DFT results

compound, space group, functional, result
Bi2 Ca1 S4, R-3m, HSE06, calculated VBM–CBM gap 1.86 eV
Cl6 Cr1 Li1 V1, Fdd2, PBE, highest magnetic moment on any atom 2.98 μB; magnetic polarization J 0.35 T; energy by which FM order is favored over the best competing order 14 meV per magnetic atom